DFT results

BaIr8P4 in I4/m, #87 / HSE / calculated VBM–CBM gap: 0.00 eV
cubic stannous telluride, point defect S_Te, on 1 of 16 sublattice sites / HSE (remark: doubtful: the cells may differ in a second way, such as a distortion that only some of them made, so their differences needn't come from the stated change) / calculated largest Eg near the Fermi energy: 0.255 eV / calculated E_LUMO − E_HOMO: 0.255 eV; vs lab value: undoped SnTe (NaCl type, Fm-3m): band gap 0.18 eV (at L)
Al4AsSb3 in P3m1 / PBE0 / calculated largest Eg near the Fermi energy: 1.735 eV / calculated E_LUMO − E_HOMO: 1.735 eV
Ta2WMoSe8 in P-6m2, #187 / rev-vdW-DF2 / DOS within ~0.4 eV of EF: 0.374 states/eV per atom
Mo2CoNi2Si4 in Imm2, #44 / HSE / cell volume per atom: 13.7 Å³ per atom
La5Se4S in I4/mmm, #139 / mBEEF / calculated VBM–CBM gap: 0.00 eV
Mg2AuAg, (110) film, thickness ~9 Å, Cu replacing the outermost Ag atoms / PBEsol+SOC (remark: doubtful) / DOS within ~0.2 eV of EF: 0.351 states/eV per atom
MgCd4Se5, (010) film, ~9 Å thick ({110} of the parent cubic lattice), outermost Se replaced by S / HSE / ionization potential: 6.52 eV
Nb3VAs4Te4 in C2, #5 / PBEsol+DMFT / largest persistent d-electron local moment in the paramagnet: 1.909 μ_B / max. instantaneous d moment: 2.505 μ_B
Ti3FeN (110) in Cmcm, #63, thickness t = 5.7 Å / optPBE-vdW / E_vac − EF: 3.28 eV
β-plumbic oxide in P42/mnm, #136, point defect Si_Pb, on 1 of 8 sublattice sites / PET-OMAD-S+D3(BJ) (machine-learned potential) (remark: doubtful) / substitutional energy: -4.44 eV
WSSe in Pnma, #62, point defect V_W×, 24-atom cell, chemical potentials of the pure elements / N12 (remark: doubtful: it includes the strain energy of another functional's geometry) / formation energy E_f: 5.51 eV
V2WMoTe8 in Pmm2, #25, point defect As_Te (next to 2 Mo and 1 V), on 1 of 16 sublattice sites / PBEsol+DMFT / largest persistent d-electron local moment in the paramagnet: 0.728 μ_B / max. instantaneous d moment: 2.036 μ_B
Sc3Pt2Ga3 (10-10) in P-62m, #189, thickness t = 18.3 Å / HSE12 / DOS within ~0.2 eV of EF: 0.423 states/eV per atom
HgGaTeI in P3m1, #156 / rVV10 / bulk modulus K: 24 GPa
CsRbLi2Mo2O8 in P3, #143 / r²SCAN (remark: doubtful) / CBM effective mass: 5.45 m₀